{"compound": "orthorhombic VIr", "system": "under uniaxial strain of -1.5% in the [100] direction", "method": "WC", "remark": "doubtful: the average over energy may be far from the value at the Fermi level itself, and can even change the other way", "electronic density of states near the Fermi level (within about 0.2 eV) [states/eV per atom]": 0.635}
{"compound": "WC-type ZrS", "system": "(10-10) in-plane biaxial strain of +2%, no out-of-plane cell relaxation", "method": "GFN1-xTB (tight binding)", "electronic density of states near the Fermi level (within about 0.2 eV) [states/eV per atom]": 1.622, "mean carrier speed at the Fermi energy [10⁵ m/s]": 0.606, "total energy per atom referenced to zero strain [meV atom⁻¹]": 7.781, "average in-plane normal stress (+ tensile, − compressive) [GPa]": 2.725}
{"compound": "FeMn3B2", "space_group": "Fmm2", "system": "-1% (001) biaxial strain", "method": "LDA", "electronic density of states near the Fermi level (within about 0.2 eV) [states/eV per atom]": 0.866, "total energy per atom referenced to zero strain [meV atom⁻¹]": 2.339, "average in-plane normal stress (+ tensile, − compressive) [GPa]": -4.592}
{"compound": "AgLaYAl", "space_group": "F-43m", "method": "LAK", "electronic density of states near the Fermi level (within about 0.2 eV) [states/eV per atom]": 0.742, "mean carrier speed at the Fermi energy [10⁵ m/s]": 2.465}
{"compound": "Sn2SSeTe2", "space_group": "R3m", "method": "optB88-vdW", "electronic density of states near the Fermi level (within about 0.2 eV) [states/eV per atom]": 0.697}
{"compound": "MgHfAg4", "space_group": "Cmmm", "method": "OFR2", "electronic density of states near the Fermi level (within about 0.2 eV) [states/eV per atom]": 0.397}
{"compound": "RbF2", "space_group": "I4/mmm", "system": "+3% [100] uniaxial strain, lateral dimensions fixed", "method": "MS-PBEl", "electronic density of states near the Fermi level (within about 0.2 eV) [states/eV per atom]": 1.699, "mean carrier speed at the Fermi energy [10⁵ m/s]": 0.616}
{"compound": "MoNi6Zn", "space_group": "P4/mmm", "system": "with the lattice vectors of MoPd6Zn", "method": "HSE06", "remark": "doubtful: the average over energy may be far from the value at the Fermi level itself, and can even change the other way", "electronic density of states near the Fermi level (within about 0.2 eV) [states/eV per atom]": 0.552}